First-principles data

Calculations on AgSn2Sb (space group Imma) with DFT (PBEsol) yield an energy of formation of 0.07 eV per atom. Calculations on Pt₂Cu₄Al (space group R3m, no. 160) with DFT (PBEsol) yield an energy of formation of -0.13 eV per atom. With r2SCAN meta-GGA, we obtain for Ge₃Pb₃C₄ (space group R3m, no. 160) an energy of formation of 1.13 eV per atom. Calculations on La3In3Si (space group Imm2) with mBEEF (remark: doubtful: it includes the strain energy of another functional's geometry) yield an energy of formation of -0.60 eV per atom. Calculations on WGeO4 (space group P4/mmm) with SCAN (remark: doubtful: it includes the strain energy of another functional's geometry) yield an energy of formation of -1.53 eV per atom. Calculations on MoPt2Se5Te (space group P3m1) with r²SCAN-L (remark: doubtful: it includes the strain energy of another functional's geometry) yield an energy of formation of -0.33 eV per atom. With PET-MAD-S 1.6 (machine-learned potential), we obtain for In5GaAl2N4Sb4 (space group Pm) an energy of formation of 0.01 eV per atom. Calculations on Hf₂SSe₃ (space group Fmm2, no. 42) with r²SCAN+rVV10 (remark: doubtful: it includes the strain energy of another functional's geometry) yield an energy of formation of -1.15 eV per atom. Calculations on Ag2SiSe3 (space group Cmc21) with DFT (PBEsol) yield an energy of formation of -0.22 eV per atom. With DFT (PBEsol), we obtain for Gd₂NiZn₃ (space group Pmm2, no. 25) an energy of formation of -0.37 eV per atom. Calculations on BaAg₂VTeS₂Se (space group P1, no. 1) with DFT (PBEsol) yield an energy of formation of -0.74 eV per atom. With DFT (PBEsol), we obtain for In₅AlP₆ (space group C2/m, no. 12) an energy of formation of -0.07 eV per atom. Calculations on MnPt₂Sb (space group Fm3̄m, no. 225) with DFT (PBEsol) yield an energy of formation of -0.17 eV per atom. Calculations on Cu4TeSe5 (space group I4/m) with DFT (PBEsol) yield an energy of formation of -0.02 eV per atom. Calculations on Cs₂BiSbO₄ (space group C2, no. 5) with DFT (PBEsol) yield an energy of formation of -1.46 eV per atom. With DFT (PBEsol), we obtain for Pd₄NiAgSn₂ (space group Pmmm, no. 47) an energy of formation of -0.36 eV per atom. With DFT (PBEsol), we obtain for CaAu2Sn7 (space group I4/mmm) an energy of formation of -0.23 eV per atom. With DFT (PBEsol), we obtain for Ag₃CuAl₄Te₈ (space group P4̄, no. 81) an energy of formation of -0.29 eV per atom. Calculations on Zr₃Nb₃Ge₂Si (space group P6̄2m, no. 189) with r2SCAN meta-GGA yield an energy of formation of -0.52 eV per atom. With r2SCAN meta-GGA, we obtain for BaSrSc₄O₈ (space group F4̄3m, no. 216) an energy of formation of -3.57 eV per atom. Calculations on Li₄Zn₃ (space group I4/mmm, no. 139) with DFT-LDA (remark: doubtful: it includes the strain energy of another functional's geometry) yield an energy of formation of -0.07 eV per atom. Calculations on NaSr₂Fe₂N₃ (space group Cc, no. 9) with DFT (PBEsol) yield an energy of formation of -0.54 eV per atom. Calculations on In₅N₂P₂Sb (space group R3m, no. 160) with SevenNet-0 (machine-learned potential) yield an energy of formation of 0.13 eV per atom. Calculations on MgNi3O4 (space group Pm-3n) with r2SCAN meta-GGA yield an energy of formation of -1.51 eV per atom.